Q: What does GFN1-xTB (tight binding) give for indium gallium nitride (InGaN2) in I-42d?
A: The volume per atom is 14.8 Å³ per atom.

Task: estimate the hybrid DFT (HSE06) result for LiScSn2O6 in R3.
Answer: calculated bandgap energy 4.37 eV

Q: What does SevenNet-0 (machine-learned potential) give for CuAlSeS in Cc?
A: The bulk modulus K is 68 GPa.

Task: estimate the DFT-PBEsol result for CaZn4Se5 in I-4m2.
Answer: electron effective mass m* 0.12 m₀

Q: What does DFT (r2SCAN) give for the Au-Zn compound Au3Zn in P63/mmc?
A: The DOS within ~0.2 eV of EF is 0.275 states/eV per atom.

Task: estimate the DFT-PBEsol result for niobium molybdenum silicide (NbMo2Si6) in C222 (-2% equibiaxial strain in (001)).
Answer: volume per atom 13.2 Å³ per atom

Q: What does hybrid DFT (HSE06) give for BaPbSnO4 in Cmcm?
A: The D_calc is 7.967 g cm⁻³, the mean nearest-neighbor separation is 2.187 Å, the length of lattice vector a is 5.807 Å, the lattice constant b is 13.02 Å, the lattice parameter c is 5.815 Å and the mean bond length between the Pb site and its 9 nearest neighbours is 2.822 Å.

Q: What does DFT-PBEsol give for the La-Ni-Ga compound La2Ni2Ga in Immm (in the unit cell of Y2Ni2Ga)?
A: The DOS within ~0.2 eV of EF is 0.714 states/eV per atom.